Calculated properties

CaF2(111), reaction Ca* + 2 F* + SiCl4(g) → Ca vacancy + CaFCl(g) + SiFCl3(g) at a top Ca atom (originally bonded to 7 F), 1.52 nm² cell / r2SCAN+rVV10 (remark: this method missed its lab check on which materials etch) / overall reaction energy per atom removed: 5.75 eV
gas-phase reaction VCl4 + H2O → VCl3(OH) + HCl / CCSD(T)//PBE0-D3(BJ) (remark: not checked against measurements) / reaction enthalpy at 298 K: 7.0 kJ/mol
H-covered 4H-SiC(0001) with bilayer steps, apart from the reacting sites, reaction C2H2(g) → C2H2* (addition to dangling bonds; one C atom bonds to the bare site) at a bare C atom at a step's edge, neighbouring C capped by H, 2.62 nm² simulation cell / r2SCAN+rVV10 / length of the new C-C bond in the product: 1.53 Å
Cl-terminated Si(100)-(2×1) (one Cl per dimer atom), reacted EtCOOH (inserted into a surface Si-Si bond), areal coverage of 0.85 per square nanometer / r2SCAN on r2SCAN+rVV10 geometries (remark: other products may be lower) / shift of the vacuum level by the adsorbate (relative to the adsorbate-free surface): -0.60 eV
initially bare Cu(100), after adsorbing 7.9 N per nm², 1.01 nm² cell / r2SCAN+rVV10 / number of broken back bonds in the cell: 0.0
TS3 structure on the aqueous-phase pathway for Si–Ge scission of SiH(GeH3)2-GeH3 (a molecular model of SiGe) by the OH⁻ anion, 3 further explicit waters, etchant at 1 mol/L, associative path; at this point: H transfer / ωB97M-V/SMD//B3LYP-D4 / intrinsic atomic orbital charge on the central Si: 0.76 e / intrinsic atomic orbital charge on the leaving Ge: -0.11 e
bare Au(111), ordered monolayer of the thiol C7H8S (R-SH → RS* + ½ H2, R = benzyl), 4.58 molecules per nm², 2 per cell / rev-vdW-DF2 (remark: this kind of calculation missed its lab check; without the metal adatoms that real thiolates bind; such tilts were far too large; without the herringbone reconstruction) / mean tilt of the tails from the surface normal: 15.5 degrees
bare Ru(0001) slab, reaction [C4H9S]* + AlCl3 → Cl* + [C4H9S]AlCl2* at a full inhibitor layer of butanethiol (bound by BuSH → C4H9S* + ½ H2; 5.7 per nm²), less one molecule per cell,, lateral cell area: 1.57 nm² / r2SCAN+rVV10 (remark: an unconfirmed saddle) / Bader charge of the reacting Ru atom at the transition state: 0.14 e / Bader charge of the reacting S atom at the transition state: -0.62 e / Bader charge of the reacting Al atom at the transition state: 2.23 e / Bader charge of the reacting Cl atom at the transition state: -0.55 e
gas-phase dissociative ionization e⁻ + AlCl(NEt2) → AlCl⁺ + NEt2 + 2 e⁻ / r2SCAN-D4//ωB97X-D3(BJ) (remark: not checked against measurements) / thermochemical threshold energy at 0 K: 10.95 eV
the gas-phase dissociation Me2C=CH2 → CH3C(CH)CH3 + H, parent molecule: isobutene / ωB97M-V//ωB97X-D3(BJ) (remark: not checked against measurements) / bond dissociation energy at 0 K: 4.79 eV
gas-phase dissociation phenol → OPh + H / B2GP-PLYP-D3(BJ)//ωB97X-D3(BJ) (remark: not checked against measurements; spin-contaminated) / bond dissociation energy at 0 K: 3.77 eV
AlHCp adsorbed on Al-terminated θ-CuAl2(001) / rev-vdW-DF2 / shortest bond from adsorbate Al to surface Al: 2.60 Å / shortest bond from adsorbate H to surface Al: 1.72 Å / longest Al-C bond length within the adsorbate: 2.45 Å / longest C-C bond length within the adsorbate: 1.43 Å / Al-H bond length within the adsorbate: 1.86 Å
unmodified molybdenum (110), ordered monolayer of the phosphonic acid C12H11O3P (R-PO(OH)2 → RPO3H* + ½ H2, R = biphenyl-4-yl), coverage 3.58 molecules nm⁻², 1 per surface cell / optB88-vdW on rev-vdW-DF2 geometries (remark: not checked against measurements; noisy by about 0.05 eV) / work function of the uncoated surface: 4.84 eV
zinc-blende GeSi (F-43m), Ir on Ge's site, with the pure elements as reservoirs / rev-vdW-DF2 with HSE06 band edges (remark: not checked against measurements) / formation energy with Fermi level in mid gap: 0.32 eV / most stable charge with Fermi level in mid gap: 0.00 e
gas-phase dissociative ionization e⁻ + AlH2(tBu) → AlH(tBu) + H⁺ + 2 e⁻ / r2SCAN-D4//ωB97X-D3(BJ) (remark: not checked against measurements) / thermochemical threshold energy at 0 K: 16.99 eV
N adatom layer on NiAl(110) terminated by both Al and Ni atoms, simulation cell of 0.94 nm² in the surface plane / rev-vdW-DF2 (remark: the surface itself rearranges; at best metastable in rev-vdW-DF2; may be far too high, as forms that rebuild the surface were set aside) / work function (14.9 per nm²): 4.82 eV / mean Bader charge per adsorbate (14.9 per nm²): -1.80 e
a Si dangling bond (backed by two O and one Si) near the interface of SiO2 on Si(110), 1.4 Å into the amorphous SiO2 from interface 1, total charge 0, reaction: Si• + H2O → Si-OH + H / HSE06 + transition-state theory with a kT/h prefactor (remark: one path at one site in one model; the released atom ends up bonded, not free; an end point may not be fully relaxed; more than one step, with one saddle converged; not checked against measurements) / log10 of the zero-point-corrected reverse rate per second (at 125 °C): 0.1 / log10 of the zero-point-corrected reverse rate per second (at 400 °C): 5.5
clean Si(001)-(2×1) with one As atom in the nearest equivalent top-layer site not bonded to the reaction site, reaction SiH3CH3(g) → SiH2CH3* + H* (dissociative adsorption) at the two atoms of one dimer (bare Si and bare Si), 2.36 nm² slab cell / rev-vdW-DF2//r2SCAN+rVV10 (remark: not checked against measurements) / adsorption energy before reaction (negative if bound): -0.48 eV / reaction energy (from the separated reactants to the product): -2.16 eV
gas-phase dissociation Fe(CO)4(CNMe) → Fe(CO)4 + CNMe, CNMe: methyl isocyanide / B2GP-PLYP-D3(BJ)//ωB97X-D3(BJ) (remark: not checked against measurements; the double hybrid and the other functionals disagree; a ground state's spin is unsure; spin-contaminated) / bond dissociation energy at 0 K: 3.59 eV
CH3 on amorphous SiO2 with 4.1 OH/nm², not dissociated, surface concentration 0.69E14 cm-2 / r2SCAN+rVV10 (remark: one small patch, and a learned potential made the glass; the surface is metastable, as it has a lower form) / shortest nonbonded distance from adsorbate C to surface Si: 3.68 Å / largest change in C-H bond length on adsorption: 0.002 Å
Rh-doped Ir(111) (one substitutional dopant, site 2.2 Å below the surface) / BEEF-vdW on rescaled rev-vdW-DF2 geometries (remark: the same calculation in rev-vdW-DF2 missed its lab check on pure metals) / substitution energy (Rh taken from solid Rh, Ir returned to solid Ir): -0.11 eV / segregation energy (from the like site 4.4 Å deep, negative if this site is favored): -0.04 eV
amorphous indium gallium zinc oxide with an atomic ratio of In:Ga:Zn = 5:1:6, O atom (bonded to 1 In and 3 Zn at 1.98 to 2.12 Å), no defects, quench #4 / HSE06 on r2SCAN geometries (remark: such values missed their lab check; a learned potential made the glass) / quadrupole coupling C_Q of ¹⁷O: 3.00 MHz
non-crystalline HfO2 with 6.7 surface OH groups per square nanometer, inhibitor layer of pinacolborane (bound by HBpin + H* → BC6H12O2* + H2), lateral cell area: 1.19 nm² / r2SCAN+rVV10 (remark: this method missed its lab check on layers' densities and losses; one patch of a glass that a learned potential made; sensitive to the site; the full layer is bonded otherwise than a lone molecule) / saturation coverage (until sites run out or further molecules gain over 1.1 eV less than the first): 3.3 molecules per nm²
glassy InGaZnO4, O atom (bonded to 1 In and 2 Ga; 2.93 Å from the defect) at interstitial H (charge +1; as a hydroxyl; nearest metals In at 2.3 Å, Ga at 2.4 Å, In at 2.5 Å, Ga at 2.6 Å and Ga at 2.9 Å) / HSE06 on r2SCAN geometries (remark: such values missed their lab check; a learned potential made the glass) / quadrupole coupling C_Q of ¹⁷O: 3.58 MHz
the reaction WO2Cl2* + Zn* → WO2Cl* + ZnCl* on W(110) / harmonic transition-state theory on r2SCAN+rVV10//rev-vdW-DF2 (remark: the same calculation in rev-vdW-DF2 missed its lab check on barriers; only an estimate, as no saddle converged) / log10 of the backward rate constant in s⁻¹ (300 °C, per site at unit coverages): 7.7
amorphous indium gallium zinc oxide with an atomic ratio of In:Ga:Zn = 2:2:1, O atom (of a hydroxyl; neighbours Zn at 2.04 Å (which has 5 O), In at 2.23 Å (6 O), In at 2.38 Å (7 O); H at 0.970 Å; 0.97 Å from the defect) at interstitial H (charge +1; as a hydroxyl; nearest metals In at 2.5 Å, In at 2.7 Å, In at 2.7 Å, In at 2.7 Å and Zn at 2.7 Å) / HSE06 ΔSCF on r2SCAN geometries (remark: a learned potential made the glass; includes a lasting rearrangement of the glass; without the cell's charged background, about 0.2 eV higher per unit of positive charge) / core-level O 1s binding-energy shift (relative to its element's mean in the defect-free film): 1.05 eV
the gas-phase reaction BH2(NiPr2) → BH + HNiPr2 / ωB97M(2)//PBE0-D3(BJ) (remark: not checked against measurements) / reaction enthalpy at 298 K: 506.5 kJ/mol
restructured bare (010) surface of β-Ga2O3 following adsorption of 0.7 molecules of HBr per square nanometer, reaction HBr(g) → HBr(surface, split or whole), lateral cell area of 1.37 nm² / RPBE//r2SCAN+rVV10 (remark: not checked against measurements) / mean reaction energy (from zero up to this coverage): -1.80 eV
single O atom inserted into amorphous Ti35Si22N43, in one cell, at the highest saddle of the easiest endless path, with nearby atoms Si 1.70, Ti 1.98, Ti 2.09 Å away, without zero-point energy / r2SCAN meta-GGA (remark: not checked against measurements; for H in metallic glasses such barriers are mostly above the measured ones; a learned potential made the glass) / activation energy of permeation (per atom, from triplet O2 gas): -2.60 eV
cubic rocksalt (B1) GaN with 25% dysprosium substitution on the cation sublattice, no applied stress, one SQS realization with cell contents Ga36Dy12N48 / r2SCAN+rVV10 (remark: not checked against measurements) / lattice constant a: 4.489 Å
splitting of chemisorbed AlBrI into adsorbed AlI and a bromine adatom on Al-terminated Al3Ta(110) / RPBE//rev-vdW-DF2 / activation barrier from the adsorbed reactant: 0.45 eV
normal spinel magnesium aluminium oxide, point defect Fe_Al / HSE06 hybrid DFT / distance from the Fe atom to its nearest neighbour, O (charge +2): 1.85 Å / displacement of the Fe atom from the lattice site (charge +2): 0.00 Å / distance from the Fe atom to its nearest neighbour, O (charge +1): 1.88 Å / displacement of the Fe atom from the lattice site (charge +1): 0.00 Å / distance from the Fe atom to its nearest neighbour, O (charge 0): 2.00 Å / displacement of the Fe atom from the lattice site (charge 0): 0.00 Å